Calculated properties

monoclinic Mg<sub>2</sub>Pd<sub>5</sub>Au<sub>5</sub> [C2/m, no. 12] was studied in EAM (force field), where its bulk modulus K equals 144 GPa.
triclinic SnGe<sub>3</sub>RuP<sub>4</sub> [P1, no. 1] was studied in PET-OMat-S (machine-learned potential), where its bulk modulus K equals 89 GPa.
Within r2SCAN, CoGe [R-3m] is found to have a bulk modulus K of 176 GPa.
Within PET-OMat-S (machine-learned potential), Ni2AuZn [Pmmn] is found to have a bulk modulus K of 154 GPa.
triclinic BaAu<sub>2</sub>SiS<sub>3</sub>Se [P1, no. 1] was studied in PET-MAD-S 1.6 (machine-learned potential), where its bulk modulus K equals 34 GPa.
Within PET-MAD-S 1.6 (machine-learned potential), orthorhombic CaMgSe<sub>2</sub> [Amm2, no. 38] is found to have a bulk modulus K of 45 GPa.
cubic SrAuP [P2<sub>1</sub>3, no. 198] was studied in PBEsol, where its bulk modulus K equals 62 GPa.
tetragonal LaNbPO [P4/nmm, no. 129] was studied in SevenNet-l3i5 (machine-learned potential), where its bulk modulus K equals 74 GPa.
Within MACE-MPA-0 (machine-learned potential), monoclinic ZrTi<sub>2</sub>Pt<sub>2</sub>NiGe<sub>3</sub> [Cm, no. 8] is found to have a bulk modulus K of 153 GPa.
Within PBEsol, orthorhombic V<sub>5</sub>Al [Cmmm, no. 65] is found to have a bulk modulus K of 179 GPa.
CaAg2SiSe4 [I222] was studied in PBEsol, where its bulk modulus K equals 44 GPa.
Zr2AuAl2 [P4/mbm] was studied in PBEsol, where its bulk modulus K equals 127 GPa.